Calculated properties

DLPNO-CCSD(T)/CBS//B3LYP-D4 plus ωB97M-V/SMD solvation gives the breaking of the Si-O bond in a cluster model of SiO2, SiF3-OSiH3, on reaction with HF2⁻ in the aqueous phase (1 extra explicit H2O, 1 M etchant, associative mechanism) (remark: this method missed its lab check; with so few waters the barrier may be far off) a Gibbs free energy barrier at 25 °C (largest rise from the reactants or any preceding minimum) of 31.6 kJ/mol and a log₁₀(k_TST/s⁻¹) per bond (25 °C, [etchant] = 1 M) of 7.3.

ωB97M-V/SMD//B3LYP-D4 predicts that the aqueous cleavage of the Si-N bond of Si(OH)3-N(CH3)2 (a cluster model of SiCN) by water (helped by H3PO4) (3 further explicit waters, etchant at 1 mol/L, associative path) (remark: this method missed its lab check; ωB97M-V's Si-N barriers are far below those from measured etch rates) has a Gibbs free energy barrier at 25 °C (largest rise from the reactants or any preceding minimum) of 17.4 kJ/mol and a log₁₀(k_TST/s⁻¹) per bond (25 °C, [etchant] = 1 M) of 9.7.

ωB97M-V/SMD//B3LYP-D4 gives the aqueous cleavage of the Si-Si bond of Si(OH)3-SiH2SiH3 (a cluster model of silicon) by HF (3 further explicit waters, etchant at 1 mol/L, associative path) (remark: this method missed its lab check) a Gibbs free energy barrier at 25 °C (largest rise from the reactants or any preceding minimum) of 64.8 kJ/mol, a log₁₀(k_TST/s⁻¹) per bond (25 °C, [etchant] = 1 M) of 1.4 and an Eyring log(k2/M⁻¹ s⁻¹) per bond at 25 °C and infinite dilution of 1.4.

ωB97M-V/C-PCM//B3LYP-D4 predicts that breaking of the Ge–O bond of cluster Ge(GeH3)3–OGeH3 (model of the native oxide on germanium) by HF2⁻ ions in water (1 M etchant, 3 more waters treated explicitly, associative channel) (remark: this method missed its lab check) has a Gibbs free energy barrier at 25 °C (largest rise from the reactants or any preceding minimum) of 77.6 kJ/mol and a log₁₀(k_TST/s⁻¹) per bond (25 °C, [etchant] = 1 M) of -0.8.

r2SCAN-D4/SMD//B3LYP-D4 gives the aqueous Y(OH)F(H2O)-OY(OH)2(H2O) + H3PO4 reaction (Y–O cleavage, Y2O3 cluster model) (with 3 extra explicit water molecules and 1 M etchant, route where the new group first attaches to the metal) (remark: this method missed its lab check; the vibrations don't confirm a saddle; the metal has fewer neighbors than in many solids, so may react far more easily than its film; the metal may hold too few waters; ωB97M-V's barriers on metals are below measured ones; forms with a further bridge, which can be much lower, were left out) a Gibbs free energy barrier at 25 °C (largest rise from the reactants or any preceding minimum) of 35.6 kJ/mol and a log₁₀(k_TST/s⁻¹) per bond (25 °C, [etchant] = 1 M) of 6.6.

LC-ωPBE-D3(BJ)/SMD//B3LYP-D4 gives Si–N bond cleavage by aqueous HF2⁻ in the silicon nitride cluster model SiF3-NHSiH3 (4 additional explicit water molecules, 1 M etchant, associative pathway, not the lowest path found) (remark: this method missed its lab check; ωB97M-V's Si-N barriers are far below those from measured etch rates) a Gibbs free energy barrier at 25 °C (largest rise from the reactants or any preceding minimum) of 33.8 kJ/mol.

PBE0-D3(BJ)/SMD//B3LYP-D4 gives aqueous Si–Si bond cleavage in SiHF2-SiH3 (a cluster model of silicon) by H2O with the assistance of NH3 (1 M etchant, 3 more waters treated explicitly, associative channel) (remark: this method missed its lab check) a Gibbs free energy barrier at 25 °C (largest rise from the reactants or any preceding minimum) of 52.8 kJ/mol and a log₁₀(k_TST/s⁻¹) per bond (25 °C, [etchant] = 1 M) of 3.5.

ωB97M-V/C-PCM//B3LYP-D4 gives the aqueous cleavage of the Si-N bond of Si(NHSiH3)(OH)2-NHSiH3 (a cluster model of silicon nitride) by HF2⁻ with NH4⁺ (3 further explicit waters, etchant at 1 mol/L, its parts already together, an alternative to the lowest path found, associative path) (remark: this method missed its lab check; ωB97M-V's Si-N barriers are far below those from measured etch rates) a Gibbs free energy barrier at 25 °C (largest rise from the reactants or any preceding minimum) of 58.0 kJ/mol.

LC-ωPBE-D3(BJ)/SMD//B3LYP-D4 predicts that the cluster-model (Si10, H-capped, (100)-like) edge SiF2-Si bond under oxidation by peracetic acid (PAA) with HF in aqueous solution (microsolvated by 3 additional waters, 1 M etchant with its components preassociated, oxidation via a stepwise route) (remark: this method missed its lab check) has a Gibbs free energy barrier at 25 °C (largest rise from the reactants or any preceding minimum) of 72.3 kJ/mol and a log10 of the pseudo-first-order Eyring rate constant per bond in s⁻¹ at 25 °C and 1 mol/L preassociated etchant of 0.1.

PBE0-D3(BJ)/SMD//B3LYP-D4 gives the Cd(OH)(H2O)2-SeH + Br2 reaction in water (Cd–Se bond oxidation, cluster model of CdSe) (3 more waters included explicitly, 1 mol dm⁻³ etchant, oxidation proceeds stepwise) (remark: this method missed its lab check; rough, as its top isn't a saddle; the metal has fewer neighbors than in many solids, so may react far more easily than its film; the metal may hold too few waters; ωB97M-V's barriers on metals are below measured ones) a Gibbs free energy barrier at 25 °C (largest rise from the reactants or any preceding minimum) of 14.0 kJ/mol and a log₁₀(k_TST/s⁻¹) per bond (25 °C, [etchant] = 1 M) of 10.3.

r2SCAN-D4/SMD//B3LYP-D4 gives the aqueous oxidation of the Si-H bond of Si-H at a corner of a ten-atom cage cut from silicon and capped with H, as on a (111) face (a cluster model of silicon) by H2O2 with NH3 (3 further explicit waters, etchant at 1 mol/L, its parts already together, multistep oxidation) (remark: this method missed its lab check) a Gibbs free energy barrier at 25 °C (largest rise from the reactants or any preceding minimum) of 66.7 kJ/mol and a log10 of the pseudo-first-order Eyring rate constant per bond in s⁻¹ at 25 °C and 1 mol/L preassociated etchant of 1.1.

LC-ωPBE-D3(BJ)/SMD//B3LYP-D4 gives the aqueous oxidation of the Si-H bond of Si(SiH3)3-H (a cluster model of silicon) by H2O2 (4 further explicit waters, etchant at 1 mol/L, an alternative to the lowest path found, one-step oxidation) (remark: this method missed its lab check) a Gibbs free energy barrier at 25 °C (largest rise from the reactants or any preceding minimum) of 164.6 kJ/mol.

LC-ωPBE-D3(BJ)/SMD//B3LYP-D4 gives the aqueous Ga(NH2)2(NH3)-NHGa(NH2)2(NH3) + HF reaction (Ga–N cleavage, GaN cluster model) (with 3 more explicit water molecules and 1 mol dm⁻³ etchant, entering group attaches to the metal first, not the most favourable route found) (remark: this method missed its lab check; the metal has fewer neighbors than in many solids, so may react far more easily than its film; the metal may hold too few waters; ωB97M-V's barriers on metals are below measured ones; forms with a further bridge, which can be much lower, were left out) a Gibbs free energy barrier at 25 °C (largest rise from the reactants or any preceding minimum) of 71.1 kJ/mol.

PBE0-D3(BJ)/SMD//B3LYP-D4 gives the cleavage by two HF of the Si–N bond of Si(OSiH3)(NH2)2–NHSiH3, a silicon oxynitride cluster, in aqueous medium (3 extra explicit H2O, [preassociated etchant] = 1 M, associative alternative to the lowest-energy path found) (remark: this method missed its lab check; ωB97M-V's Si-N barriers are far below those from measured etch rates) a Gibbs free energy barrier at 25 °C (largest rise from the reactants or any preceding minimum) of 53.8 kJ/mol.

ωB97M-V/C-PCM//B3LYP-D4 gives water attack on the SiN_x model cluster Si(OH)3-NHSiH3 in the aqueous phase with rupture of the Si–N bond (neat H₂O, associative path, 2 added explicit H₂O) (remark: this method missed its lab check; ωB97M-V's Si-N barriers are far below those from measured etch rates) a Gibbs free energy barrier at 25 °C (largest rise from the reactants or any preceding minimum) of 96.1 kJ/mol and a log10 of the per-bond transition state theory rate in s⁻¹ at 25 °C in pure H2O of -4.0.

ωB97M-V/SMD//B3LYP-D4 gives aqueous-phase Si–Cl cleavage through HF attack on a Si(SiH3)3–Cl cluster representing silicon after halogen etching (no further explicit waters, etchant at 1 mol/L, direct path with no adduct) (remark: this method missed its lab check) a Gibbs free energy barrier at 25 °C (largest rise from the reactants or any preceding minimum) of 152.4 kJ/mol, a log₁₀(k_TST/s⁻¹) per bond (25 °C, [etchant] = 1 M) of -13.9 and an Eyring log(k2/M⁻¹ s⁻¹) per bond at 25 °C and infinite dilution of -13.9.

ωB97M-V/SMD//B3LYP-D4 gives the aqueous cleavage of the Si-C bond of Si(OH)-CH2 at a corner of the cage Si4(CH2)6, whose other corners bear H (a cluster model of SiC) by water (3 explicit H2O added, in neat water, dissociative) (remark: this method missed its lab check) a Gibbs free energy barrier at 25 °C (largest rise from the reactants or any preceding minimum) of 208.5 kJ/mol and a log10 of the per-bond transition state theory rate in s⁻¹ at 25 °C in pure H2O of -23.7.

DLPNO-CCSD(T)/CBS//B3LYP-D4 plus ωB97M-V/SMD solvation gives the wet-chemical oxidation of silicon by an aqueous NH3/H2O2 mixture as modeled at the Si-Si bond of the SiHF2-SiH3 cluster (microsolvated by 3 additional waters, 1 M etchant with its components preassociated, oxidation via a stepwise route) (remark: this method missed its lab check) a Gibbs free energy barrier at 25 °C (largest rise from the reactants or any preceding minimum) of 38.0 kJ/mol and a log10 of the pseudo-first-order Eyring rate constant per bond in s⁻¹ at 25 °C and 1 mol/L preassociated etchant of 6.1.

PBE0-D3(BJ)/SMD//B3LYP-D4 predicts that aqueous H3PO4/H3O⁺ scission of the Si-O bond of Si(OH)2-O within the cyclic cluster Si(OH)2O(SiH2O)3, a SiO2 model (3 extra explicit H2O, [preassociated etchant] = 1 M, associative alternative to the lowest-energy path found) (remark: this method missed its lab check) has a Gibbs free energy barrier at 25 °C (largest rise from the reactants or any preceding minimum) of 73.7 kJ/mol.

PBE0-D3(BJ)/SMD//B3LYP-D4 predicts that Si-Si bond oxidation in an aqueous medium with ClO⁻ as the oxidant (silicon represented by a SiH(OH)2-SiH3 cluster) (3 more waters included explicitly, 1 mol dm⁻³ etchant, oxidation proceeds stepwise) (remark: this method missed its lab check; only the oxidant's O transfer was searched, and its Cl transfer may be much faster) has a Gibbs free energy barrier at 25 °C (largest rise from the reactants or any preceding minimum) of 35.8 kJ/mol and a log₁₀(k_TST/s⁻¹) per bond (25 °C, [etchant] = 1 M) of 6.5.

PBE0-D3(BJ)/SMD//B3LYP-D4 predicts that H3PO4-mediated hydrolysis of the Si-O bond in the Si(CH2OH)(OH)2-OSiH3 cluster (low-k film or silane monolayer model) in aqueous solution (3 additional explicit water molecules, 1 M etchant, associative pathway, not the lowest path found) (remark: this method missed its lab check; a structure keeps a stray imaginary mode) has a Gibbs free energy barrier at 25 °C (largest rise from the reactants or any preceding minimum) of 76.9 kJ/mol.

LC-ωPBE-D3(BJ)/SMD//B3LYP-D4 gives the aqueous cleavage of the Si-N bond of SiH(OH)2-NHSiH3 (a cluster model of silicon nitride) by H2PO4⁻ (3 further explicit waters, etchant at 1 mol/L, associative path) (remark: this method missed its lab check; ωB97M-V's Si-N barriers are far below those from measured etch rates) a Gibbs free energy barrier at 25 °C (largest rise from the reactants or any preceding minimum) of 54.8 kJ/mol and a log₁₀(k_TST/s⁻¹) per bond (25 °C, [etchant] = 1 M) of 3.2.

ωB97M-V/C-PCM//B3LYP-D4 gives Si–N bond cleavage by aqueous OH⁻ in the silicon nitride cluster model Si(OH)3-NHSi(NH2)3 (1 M etchant, 3 more waters treated explicitly, associative channel) (remark: this method missed its lab check; ωB97M-V's Si-N barriers are far below those from measured etch rates) a Gibbs free energy barrier at 25 °C (largest rise from the reactants or any preceding minimum) of 55.7 kJ/mol and a log₁₀(k_TST/s⁻¹) per bond (25 °C, [etchant] = 1 M) of 3.0.

PBE0-D3(BJ)/SMD//B3LYP-D4 predicts that the wet chemical oxidation of the Si-Si bond of Si(SiH3)(OH)2-SiH3 (Si cluster model) with aqueous Cl2 (extra explicit H2O: 3, etchant: 1 mol/L, mechanism: one-step oxidation) (remark: this method missed its lab check) has a Gibbs free energy barrier at 25 °C (largest rise from the reactants or any preceding minimum) of 48.0 kJ/mol and a log₁₀(k_TST/s⁻¹) per bond (25 °C, [etchant] = 1 M) of 4.4.